| compound | space group | system | method | remark | result | experiment |
|---|---|---|---|---|---|---|
| zirconium silicate (ZrSiO₄) | - | (001) slab, around 13 angstroms thick, outermost oxygen swapped out for sulfur | DFT (PBE) | - | calculated Eg (direct) 1.673 eV | - |
| monoclinic H₆AlO₄Cl | C2/c | neutral interstitial Cu atom (Cuᵢ), 48-atom simulation cell, with respect to the elemental phases | r2SCAN meta-GGA | doubtful: it includes the strain energy of another functional's geometry | defect formation energy 3.42 eV | - |
| orthorhombic AgCu₂Sn | Pmn2₁ | - | revPBE | - | density of states within about 0.2 eV of the Fermi energy 0.278 states/eV per atom | - |
| GaAl2B3N6 | Cm | neutral B vacancy (site 2 of 3), 36-atom cell, from the pure elements | r²SCAN+D4 | doubtful: it includes the strain energy of another functional's geometry | defect formation energy 6.74 eV | - |
| Pb₃Br₄Cl₂ | - | two-dimensional structure | DFT (PBEsol) | - | ionization potential (IP) 7.25 eV | - |
| tetragonal zinc iodide (ZnI₂) | P4₂/nmc | two-dimensional structure, 2L | r²SCAN+D3(BJ) | - | average nearest-neighbour interatomic distance 2.623 Å; thickness between the outermost atoms 9.520 Å; average interlayer distance d 6.304 Å | - |
| rhombohedral bismuth(III) oxide (Bi₂O₃) | R3̄c | (0001) surface, d_slab = 9.2 Å | PBE+D3(BJ) | - | electron affinity 1.87 eV | - |
| monoclinic InGaSe₂ | C2/m | - | PET-OMat-S+D3(BJ) (machine-learned potential) | without LO-TO splitting | maximum zone-center phonon frequency (no LO-TO splitting) 253 cm^-1 | - |
| monoclinic SnGe₃SSe₃ | Pm | - | DFT-LDA | - | mean atomic volume 22.0 Å^3/atom | - |
| 3C-aluminum nitride (1 1 0) | - | d_slab = 7.8 Å | DFT (PBE) | - | electron affinity 3.20 eV | AlN (wurtzite, P63mc): electron affinity = 1.9 eV (298 K) |
| chalcopyrite copper aluminum disulfide | I4̄2d | neutral Cu-on-Al antisite defect (CuAl), 32-atom supercell | DFT (PBEsol) | doubtful | net spin magnetization integrated over the cell 0.376 μ_B; largest atomic spin magnetic moment 0.040 μ_B | - |
| Zr3CN2 | P-3m1 | neutral Zr vacancy (next to 3 C and 3 N), 24-atom cell | DFT-LDA | - | density of states within about 0.4 eV of the Fermi energy 0.185 states/eV per atom | - |